First-principles data

Formula	Space group	System	Functional	Remark	Result
amorphous In-Ga oxide (In:Ga = 1:1)	-	Ga atom (bonded to 4 O; to 5 O without the defect; 3.30 Å from the defect) at interstitial H (charge -1; as a hydroxyl; nearest metals Ga at 2.5 Å, In at 2.7 Å, Ga at 2.8 Å, In at 3.1 Å and Ga at 3.3 Å)	HSE06 on r2SCAN geometries	such values missed their lab check; a learned potential made the glass; it may ionize in a larger cell; metals trap two of the electrons, and in HSE06 such forms are almost never as stable as charge +1; includes a lasting rearrangement of the glass	⁷¹Ga C_Q -16.6 MHz
monoclinic HfO2(010) between W(110) electrodes	-	model's only O atom bonded to three Hf and two W in the monoclinic HfO2(010) in a stack	PBEsol on r2SCAN geometries	atoms' shifts narrowly missed their lab check; one small model of the interface; the shift's zero is unsure by a few tenths of an eV	initial-state O 1s binding-energy shift (relative to the mean line 3 to 5.5 Å from the metal in the monoclinic HfO2(010)) 0.87 eV
rutile TiO₂	P4₂/mnm	Sr dopant on a Ti site	HSE06 hybrid DFT	-	free-to-bound emission linewidth at 300 K (electron capture in charge state -1) 0.76 eV
polar o-phase (Pca21) HfO₂ (110) film with 12 layers of metal ions and vacuum on both sides	-	polar axis along c, clean surfaces	r2SCAN+rVV10	not checked against measurements	tensile (+) or compressive (−) surface stress along the cell's 5.04 Å axis -2.64 N/m; surface stress component perpendicular to the 5.04 Å axis (positive in tension) 0.86 N/m; magnitude of the surface shear stress along the 5.04 Å cell edge 0.02 N/m
Si(OH)₃–NH₂ in an aqueous environment	-	before reaction begins at the bond denoted by the dash	B3LYP-D4/C-PCM	-	Si–N distance to the leaving group 1.694 Å
substitutional O on one Si site 4.6 Å below the Si-terminated NiSi₂(111) surface	-	O displaced from the lattice site after relaxation	rev-vdW-DF2	this method missed its lab check on pure metals	substitution energy ΔE_sub (O reservoir: H₂O gas minus H₂, Si reservoir: solid Si) 1.54 eV
(Y_WV_S) pair in suspended monolayer 2H-WS₂	-	-	rev-vdW-DF2	not checked against measurements	pair binding energy (energy released on pairing) for neutral defects 0.57 eV
gaseous MoH2Cl	-	name: chlorodihydridomolybdenum	ωB97M-V//ωB97X-D3(BJ)	-	contribution of molybdenum 4d atomic orbitals to the molecular orbital holding the excess electron in the relaxed anion 78 %; contribution of chlorine 3p atomic orbitals to the molecular orbital holding the excess electron in the relaxed anion 9 %; contribution of molybdenum 5s atomic orbitals to the molecular orbital holding the excess electron in the relaxed anion 8 %; root-mean-square radius of the excess electron's orbital at the optimized anion geometry 1.5 Å
AlCl₃(ads) on Mo(321)	-	-	RPBE//rev-vdW-DF2	the same calculation in rev-vdW-DF2 missed its lab check; some starts fell apart, so it may be short-lived	adsorption energy, with more negative values meaning stronger binding -2.23 eV; formation energy relative to Al(s), HCl(g) and H₂(g) -5.12 eV
the gas-phase ligand exchange TiF4 + Al(C2H5)3 → Ti(C2H5)F3 + Al(C2H5)2F	-	-	ωB97M-V//ωB97X-D3(BJ)	not checked against measurements	molar reaction enthalpy Δ_rH at T = 298 K -25.2 kJ/mol; reaction Gibbs free energy (T = 100 °C, p = 1 bar) -37.6 kJ/mol; reaction Gibbs free energy (T = 200 °C, p = 1 bar) -41.0 kJ/mol; reaction Gibbs free energy (T = 300 °C, p = 1 bar) -44.5 kJ/mol; reaction Gibbs free energy (T = 400 °C, p = 1 bar) -47.9 kJ/mol
polar orthorhombic Hf₀.₅Zr₀.₅O₂ (space group 29) with cation-site Y at 6.25% and compensating O vacancies on 1.56% of the O sublattice	-	in-plane lattice fixed to the polar phase's (001) plane at -3% biaxial strain, most stable orientation of this phase, one Hf₁₅Zr₁₅Y₂O₆₃ special quasirandom structure	HSE06 on r2SCAN+rVV10 geometries	not checked against measurements	calculated bandgap energy (counting any defect levels) 4.96 eV
InGaZnO4 (R3m) with Zr on 25% of the In sites (3.1×10²¹ cm⁻³)	-	crystal with Ga and Zn in separate layers, periodic array of neutral dopants, at the undoped r2SCAN lattice, no spin-orbit coupling	r2SCAN meta-GGA	the same calculation in HSE06 missed its lab check	calculated dopant-induced band-gap change ΔE_g between host-derived band edges 0.177 eV